According to PBE+rVV10L, CrMoCN (#156) (+2% biaxial strain in the (0001) plane) (remark: doubtful: it includes the strain energy of another functional's geometry) has an energy relative to the unstrained cell of -1.664 meV/atom.
At the GGA-PBEsol level, Pb2ZrTiO6 (P4mm) (-3.6% biaxial strain in the (110) plane, other dimensions held) shows an energy relative to the unstrained cell of 34.24 meV/atom and a mean in-plane stress, positive in tension of -12.48 GPa.
According to Stillinger-Weber (force field), Cd4S3Se (Amm2) (+1.5% uniaxial strain along [010]) has an energy relative to the unstrained cell of 1.651 meV/atom and a uniaxial stress, positive in tension of 1.403 GPa.
At the PET-MAD-S 1.6 (machine-learned potential) level, YSc₂GaN₄ (#123) (-0.75% biaxial strain in the (001) plane) shows an energy relative to the unstrained cell of 1.397 meV/atom and a mean in-plane stress, positive in tension of -2.545 GPa.
At the PET-OMAD-S (machine-learned potential) level, TaNbN2 (P-6) (+2% uniaxial strain along [0001]) shows an energy relative to the unstrained cell of 7.036 meV/atom and a uniaxial stress, positive in tension of 9.967 GPa.
According to GGA-PBE, LiBaB3S6 (Cc) (+3% biaxial strain in the (001) plane, other dimensions held) has an energy relative to the unstrained cell of 7.427 meV/atom and a mean in-plane stress, positive in tension of 1.642 GPa.
According to GGA-PBE, InGaY₂N₄ (#111) (-1.5% biaxial strain in the (100) plane) has an energy relative to the unstrained cell of 2.579 meV/atom and a mean in-plane stress, positive in tension of -1.732 GPa.
According to SevenNet-0 (machine-learned potential), ZrNbMn (#74) (+1.6% uniaxial strain along [001]) (remark: doubtful: it relaxed to a cell whose proportions differ from the given one's by over 8%) has an energy relative to the unstrained cell of 0.548 meV/atom and a uniaxial stress, positive in tension of 0.610 GPa.
According to PET-MAD-S 1.6 (machine-learned potential), HfMo₂N₃ (#12) (+2.4% biaxial strain in the (010) plane) has an energy relative to the unstrained cell of 21.04 meV/atom and a mean in-plane stress, positive in tension of 13.11 GPa.
At the GGA-PBE level, HfTiSi2O8 (I-4m2) (-2.4% biaxial strain in the (001) plane) (remark: doubtful) shows an energy relative to the unstrained cell of 14.83 meV/atom.
At the PET-OMat-S (machine-learned potential) level, Heusler FeCo₂In (#225) (+3% biaxial strain in the (001) plane, other dimensions held) shows an energy relative to the unstrained cell of 23.18 meV/atom and a mean in-plane stress, positive in tension of 8.669 GPa.
At the CHGNet 0.3.0 (machine-learned potential) level, Fe₆Co₅Ni (#65) (-1% biaxial strain in the (001) plane) (remark: doubtful: it relaxed to a cell whose proportions differ from the given one's by over 8%) shows an energy relative to the unstrained cell of 0.790 meV/atom and a mean in-plane stress, positive in tension of -0.893 GPa.
At the GGA-PBEsol level, Ge7Si3 (R3m) (-2% uniaxial strain along [11-20]) shows an energy relative to the unstrained cell of 3.862 meV/atom and a uniaxial stress, positive in tension of -2.829 GPa.
According to PET-OMat-S (machine-learned potential), HfAl (P-6m2) (+2% uniaxial strain along [1-100]) has an energy relative to the unstrained cell of 2.022 meV/atom and a uniaxial stress, positive in tension of 1.831 GPa.
According to PET-OMAD-S (machine-learned potential), Zn₂SnSiO₆ (#146) (+2.4% biaxial strain in the (0001) plane, other dimensions held) has an energy relative to the unstrained cell of 16.32 meV/atom and a mean in-plane stress, positive in tension of 10.03 GPa.
According to MACE-MPA-0 (machine-learned potential), Ge₂COS (#9) (+1.5% biaxial strain in the (001) plane, other dimensions held) has an energy relative to the unstrained cell of 2.398 meV/atom and a mean in-plane stress, positive in tension of 1.356 GPa.